Q: What does r2SCAN+rVV10 give for Tl2BaCl4 (I-42d)?
A: The bulk modulus is 31 GPa.

Q: What does r2SCAN+U give for F2 O3 V3 (C2/c)?
A: The volume is 11 Å³ per atom.

Task: estimate the r2SCAN+rVV10 result for Bi3 Mg2 Pb1 Rb3 (Pmmn).
Answer: energy of formation -0.5 eV per atom

Experimentally, PdBi (sobolevskite, P63/mmc) has a density of 11.88 g/cm³ (X-ray density).
Q: What does r2SCAN give for PdBi (R3m)?
A: The density is 11.06 g/cm³, the energy above competing phases is 89 meV/atom, the cohesive energy is 3.40 eV/atom and the states at Fermi level is 0.45 per eV per atom.

Q: What does r2SCAN give for Be1 F6 Ni2 (P4<sub>2</sub>/mnm)?
A: The density is 4.56 g/cm³, the energy above competing phases is 118 meV/atom and the cohesive energy is 4.60 eV/atom.

Q: What does r2SCAN+U give for Ba3 Mn1 O9 Ru2 (R-3m)?
A: The largest atomic moment is 2.57 μB, the magnetisation is 0.06 T, the size of the spin polarisation at Fermi level is 100 % and the lead of parallel spins over the best other order is -44 meV per magnetic atom.

Q: What does r2SCAN+U give for Co1 Fe2 O6 Ru1 (R3)?
A: The energy of formation is -1.4 eV per atom.

Task: estimate the r2SCAN+rVV10 result for Be8 C4 Cu1 (Pm-3m).
Answer: net moment 0.0 μB per atom

Q: What does r2SCAN give for Ca3 Cd4 Si2 (Imm2)?
A: The net moment is 0.0 μB per atom.

Task: estimate the r2SCAN+rVV10 result for Fe2 Se4 Sr1 (I422).
Answer: largest atomic moment 3.35 μB, magnetisation 0.00 T and lead of parallel spins over the best other order -512.8 meV per magnetic atom

Q: What does r2SCAN+U+rVV10 give for Br4 I2 Mo1 Sc1 (Pmma)?
A: The volume is 33 Å³ per atom.

Task: estimate the r2SCAN result for B1 Be3 F3 O3 (Cmc2<sub>1</sub>).
Answer: net moment 0.0 μB per atom